Q: What does PBE0-D3(BJ)/SMD//B3LYP-D4 with 12 explicit outer waters give for the aqueous equilibrium [In(C5H7O2)(H2O)4]²⁺ ⇌ [In(C5H7O2)(OH)(H2O)3]⁺ + H⁺ (ligand, in any protonation state: acetylacetonate) (remark: the same calculation in ωB97M-V/SMD missed its lab check; the method's mean absolute error on like measurements is 2.2 log units)?
A: The acidity constant pK_a at 25 °C is 4.6.

Q: What does r2SCAN-D4/SMD//B3LYP-D4 with no outer waters and a literature proton hydration energy give for the reaction [RuF4(H2O)2]⁻(aq) ⇌ [RuF4(OH)(H2O)]²⁻(aq) + H⁺(aq) (remark: the same calculation in ωB97M-V/SMD missed its lab check; the method's mean absolute error on like measurements is 4.0 log units)?
A: The acidity constant pK_a at 25 °C is 11.3.

Q: What does ωB97M-V/SMD//B3LYP-D4 with 12 explicit outer waters give for the reaction [Zn(C2H5O7P2)(H2O)4]⁻(aq) ⇌ [Zn(C2H4O7P2)(H2O)4]²⁻(aq) + H⁺(aq) (ligand, in any protonation state: 1-hydroxyethane-1,1-diphosphonate) (remark: this method missed its lab check; the method's mean absolute error on like measurements is 1.6 log units)?
A: The acidity constant pK_a at 25 °C is 6.3 and the standard molar Gibbs energy of reaction at 25 °C is 36.0 kJ/mol.

Q: What does LC-ωPBE-D3(BJ)/SMD//B3LYP-D4 with no outer waters and a literature proton hydration energy give for the reaction [Pb(NH3)(H2O)5]²⁺ ⇌ [Pb(NH3)(OH)(H2O)2]⁺ + 2 H2O + H⁺ in aqueous solution (remark: the same calculation in ωB97M-V/SMD missed its lab check; the method's mean absolute error on like measurements is 4.1 log units)?
A: The acidity constant pK_a at 25 °C is 5.6.

Q: What does LC-ωPBE-D3(BJ)/SMD//B3LYP-D4 with no outer waters and a literature proton hydration energy give for the reaction [ZrCl(OH)(H2O)6]²⁺ ⇌ [ZrCl(OH)2(H2O)3]⁺ + 2 H2O + H⁺ in aqueous solution (remark: the same calculation in ωB97M-V/SMD missed its lab check; the method's mean absolute error on like measurements is 4.1 log units)?
A: The acidity constant pK_a at 25 °C is -5.6.

Task: estimate the r2SCAN-D4/SMD//B3LYP-D4 with no outer waters and a literature proton hydration energy result for the deprotonation of [TiF(OH)3(H2O)2] in water to give [TiF(OH)4]⁻, H2O and H⁺ (remark: the same calculation in ωB97M-V/SMD missed its lab check; the method's mean absolute error on like measurements is 4.0 log units).
Answer: acidity constant pK_a at 25 °C 6.6

Q: What does PBE0-D3(BJ)/SMD//B3LYP-D4 with no outer waters and a literature proton hydration energy give for the reaction [Cr(C2H3N3)(H2O)5]³⁺ ⇌ [Cr(C2H3N3)(OH)(H2O)4]²⁺ + H⁺ in aqueous solution (ligand, in any protonation state: 1,2,4-triazole) (remark: the same calculation in ωB97M-V/SMD missed its lab check; the method's mean absolute error on like measurements is 4.1 log units)?
A: The acidity constant pK_a at 25 °C is -2.4.

Q: What does DLPNO-CCSD(T)/CBS//B3LYP-D4 plus ωB97M-V/SMD solvation with no outer waters and a literature proton hydration energy give for the deprotonation of [AgCl(H2O)2] in water to give [AgCl(OH)]⁻, H2O and H⁺ (remark: the same calculation in ωB97M-V/SMD missed its lab check; the method's mean absolute error on like measurements is 4.4 log units)?
A: The acidity constant pK_a at 25 °C is 11.4.

Q: What does ωB97M-V/SMD//B3LYP-D4 with 12 explicit outer waters give for the dissociation of [Cu(C3H4N2)(H2O)5]²⁺ into [Cu(C3H4N2)(OH)(H2O)3]⁺, H2O and H⁺ in water (ligand, in any protonation state: pyrazole) (remark: this method missed its lab check; the method's mean absolute error on like measurements is 1.6 log units)?
A: The acidity constant pK_a at 25 °C is 5.2 and the standard molar Gibbs energy of reaction at 25 °C is 29.9 kJ/mol.

Task: estimate the PBE0-D3(BJ)/SMD//B3LYP-D4 with 12 explicit outer waters result for the reaction [Sn(NH3)(H2O)5]²⁺ ⇌ [Sn(NH3)(OH)(H2O)2]⁺ + 2 H2O + H⁺ in aqueous solution (remark: the same calculation in ωB97M-V/SMD missed its lab check; the method's mean absolute error on like measurements is 2.2 log units).
Answer: acidity constant pK_a at 25 °C -1.4

Task: estimate the LC-ωPBE-D3(BJ)/SMD//B3LYP-D4 with no outer waters and a literature proton hydration energy result for the reaction [Co(OH)3(H2O)3](aq) ⇌ [Co(OH)4(H2O)2]⁻(aq) + H⁺(aq) (remark: the same calculation in ωB97M-V/SMD missed its lab check; the method's mean absolute error on like measurements is 4.1 log units).
Answer: acidity constant pK_a at 25 °C 13.8

Task: estimate the r2SCAN-D4/SMD//B3LYP-D4 with 12 explicit outer waters result for [MoO(OH)(H2O)4]2+ = [MoO(OH)2(H2O)3]+ + H+ (aqueous) (remark: the same calculation in ωB97M-V/SMD missed its lab check; the method's mean absolute error on like measurements is 2.6 log units).
Answer: acidity constant pK_a at 25 °C -1.9

Q: What does DLPNO-CCSD(T)/CBS//B3LYP-D4 plus ωB97M-V/SMD solvation with no outer waters and a literature proton hydration energy give for the reaction [NbO(C3H2O4)(OH)(H2O)2](aq) ⇌ [NbO(C3H2O4)(OH)2(H2O)]⁻(aq) + H⁺(aq) (ligand, in any protonation state: malonate) (remark: the same calculation in ωB97M-V/SMD missed its lab check; the method's mean absolute error on like measurements is 4.4 log units)?
A: The acidity constant pK_a at 25 °C is 0.0.

Task: estimate the ωB97M-V/C-PCM//B3LYP-D4 with no outer waters and a literature proton hydration energy result for the aqueous equilibrium [Co(C6H5O2)(H2O)4]⁺ ⇌ [Co(C6H4O2)(H2O)4] + H⁺ (ligand, in any protonation state: catecholate) (remark: the same calculation in ωB97M-V/SMD missed its lab check).
Answer: acidity constant pK_a at 25 °C 6.6

Task: estimate the r2SCAN-D4/SMD//B3LYP-D4 with no outer waters and a literature proton hydration energy result for the aqueous equilibrium [NbOF4(H2O)]⁻ ⇌ [NbOF4(OH)]²⁻ + H⁺ (remark: the same calculation in ωB97M-V/SMD missed its lab check; the method's mean absolute error on like measurements is 4.0 log units).
Answer: acidity constant pK_a at 25 °C 10.6

Q: What does r2SCAN-D4/SMD//B3LYP-D4 with no outer waters and a literature proton hydration energy give for the reaction [CuF3(H2O)]⁻(aq) ⇌ [CuF3(OH)]²⁻(aq) + H⁺(aq) (remark: the same calculation in ωB97M-V/SMD missed its lab check; the method's mean absolute error on like measurements is 4.0 log units)?
A: The acidity constant pK_a at 25 °C is 13.5.

Task: estimate the LC-ωPBE-D3(BJ)/SMD//B3LYP-D4 with no outer waters and a literature proton hydration energy result for the reaction [Si(C6H6O7)(OH)3]⁻(aq) ⇌ [Si(C6H5O7)(OH)3]²⁻(aq) + H⁺(aq) (ligand, in any protonation state: citrate) (remark: the same calculation in ωB97M-V/SMD missed its lab check; the method's mean absolute error on like measurements is 4.1 log units).
Answer: acidity constant pK_a at 25 °C 7.8

Task: estimate the ωB97M-V/C-PCM//B3LYP-D4 with no outer waters and a literature proton hydration energy result for the aqueous equilibrium [Ru(OH)(H2O)5]²⁺ ⇌ [Ru(OH)2(H2O)4]⁺ + H⁺ (remark: the same calculation in ωB97M-V/SMD missed its lab check).
Answer: acidity constant pK_a at 25 °C -5.2

Q: What does r2SCAN-D4/SMD//B3LYP-D4 with no outer waters and a literature proton hydration energy give for the deprotonation of [LaF3(H2O)5] in water to give [LaF3(OH)(H2O)3]⁻, H2O and H⁺ (remark: the same calculation in ωB97M-V/SMD missed its lab check; the method's mean absolute error on like measurements is 4.0 log units)?
A: The acidity constant pK_a at 25 °C is 14.1.

Q: What does ωB97M-V/SMD//B3LYP-D4 with 12 explicit outer waters give for the ionization equilibrium [AlCl2(H2O)4]⁺ ⇌ H⁺ + [AlCl2(OH)(H2O)3] in aqueous media (remark: this method missed its lab check; the method's mean absolute error on like measurements is 1.6 log units; a structure keeps a stray imaginary mode)?
A: The acidity constant pK_a at 25 °C is 7.3 and the standard molar Gibbs energy of reaction at 25 °C is 41.9 kJ/mol.

Q: What does ωB97M-V/SMD//B3LYP-D4 with 12 explicit outer waters plus a DLPNO-CCSD(T) correction found without them give for the aqueous equilibrium [PtCl3(H2O)]⁻ ⇌ [PtCl3(OH)]²⁻ + H⁺ (remark: the same calculation in ωB97M-V/SMD missed its lab check; the method's mean absolute error on like measurements is 1.9 log units)?
A: The acidity constant pK_a at 25 °C is 10.4.

Q: What does r2SCAN-D4/SMD//B3LYP-D4 with 12 explicit outer waters give for the reaction [PO(OH)3](aq) ⇌ [PO2(OH)2]⁻(aq) + H⁺(aq) (remark: the same calculation in ωB97M-V/SMD missed its lab check; the method's mean absolute error on like measurements is 2.6 log units)?
A: The acidity constant pK_a at 25 °C is -0.3.

Task: estimate the LC-ωPBE-D3(BJ)/SMD//B3LYP-D4 with no outer waters and a literature proton hydration energy result for the acid dissociation [Ni(C2HO4)(H2O)5]⁺(aq) ⇌ [Ni(C2O4)(H2O)4](aq) + H2O + H⁺(aq) (ligand, in any protonation state: oxalate) (remark: the same calculation in ωB97M-V/SMD missed its lab check; the method's mean absolute error on like measurements is 4.1 log units).
Answer: acidity constant pK_a at 25 °C -1.4

Task: estimate the ωB97M-V/SMD//B3LYP-D4 with no outer waters and a literature proton hydration energy result for the aqueous equilibrium [VF(H2O)5]²⁺ ⇌ [VF(OH)(H2O)4]⁺ + H⁺ (remark: this method missed its lab check; the method's mean absolute error on like measurements is 4.1 log units).
Answer: acidity constant pK_a at 25 °C -2.7 and standard molar Gibbs energy of reaction at 25 °C -15.4 kJ/mol

Task: estimate the r2SCAN-D4/SMD//B3LYP-D4 with no outer waters and a literature proton hydration energy result for [Fe(C6H5N3)(H2O)5]2+ = [Fe(C6H4N3)(H2O)5]+ + H+ (aqueous) (ligand, in any protonation state: benzotriazole) (remark: the same calculation in ωB97M-V/SMD missed its lab check; the method's mean absolute error on like measurements is 4.0 log units).
Answer: acidity constant pK_a at 25 °C 5.2

Task: estimate the ωB97M-V/SMD//B3LYP-D4 with no outer waters and a literature proton hydration energy result for the acid dissociation [Mg(HO2)(H2O)5]⁺(aq) ⇌ [Mg(HO2)(OH)(H2O)3](aq) + H2O + H⁺(aq) (ligand, in any protonation state: peroxide) (remark: this method missed its lab check; the method's mean absolute error on like measurements is 4.1 log units).
Answer: acidity constant pK_a at 25 °C 12.0 and standard molar Gibbs energy of reaction at 25 °C 68.8 kJ/mol

Task: estimate the ωB97M-V/SMD//B3LYP-D4 with 12 explicit outer waters result for the aqueous equilibrium [GeF2(OH)2(H2O)2] ⇌ [GeF2(OH)3]⁻ + H2O + H⁺ (remark: this method missed its lab check; the method's mean absolute error on like measurements is 1.6 log units).
Answer: acidity constant pK_a at 25 °C 1.8 and standard molar Gibbs energy of reaction at 25 °C 10.1 kJ/mol

Q: What does ωB97M-V/SMD//B3LYP-D4 with 12 explicit outer waters plus a DLPNO-CCSD(T) correction found without them give for C6H6O3(aq) ⇌ H⁺(aq) + C6H5O3⁻(aq) (ligand, in any protonation state: maltolate) (remark: the method's mean absolute error on like measurements is 1.0 log units)?
A: The acidity constant pK_a at 25 °C is 7.9.

Task: estimate the PBE0-D3(BJ)/SMD//B3LYP-D4 with 12 explicit outer waters result for the reaction [Sn(OH)4(H2O)2](aq) ⇌ [Sn(OH)5(H2O)]⁻(aq) + H⁺(aq) (remark: the same calculation in ωB97M-V/SMD missed its lab check; the method's mean absolute error on like measurements is 2.2 log units).
Answer: acidity constant pK_a at 25 °C 5.5

Task: estimate the PBE0-D3(BJ)/SMD//B3LYP-D4 with 12 explicit outer waters result for [InCl(H2O)5]2+ = [InCl(OH)(H2O)4]+ + H+ (aqueous) (remark: the same calculation in ωB97M-V/SMD missed its lab check; the method's mean absolute error on like measurements is 2.2 log units).
Answer: acidity constant pK_a at 25 °C 2.2

Task: estimate the ωB97M-V/SMD//B3LYP-D4 with no outer waters and a literature proton hydration energy result for the reaction [Rh(H2O)6]³⁺ ⇌ [Rh(OH)(H2O)5]²⁺ + H⁺ in aqueous solution (remark: this method missed its lab check; the method's mean absolute error on like measurements is 4.1 log units).
Answer: acidity constant pK_a at 25 °C -5.2 and standard molar Gibbs energy of reaction at 25 °C -29.8 kJ/mol

Q: What does PBE0-D3(BJ)/SMD//B3LYP-D4 with 12 explicit outer waters give for the aqueous equilibrium [Zn(C2H4NO2)(H2O)4]⁺ ⇌ [Zn(C2H4NO2)(OH)(H2O)3] + H⁺ (ligand, in any protonation state: glycinate) (remark: the same calculation in ωB97M-V/SMD missed its lab check; the method's mean absolute error on like measurements is 2.2 log units)?
A: The acidity constant pK_a at 25 °C is 8.3.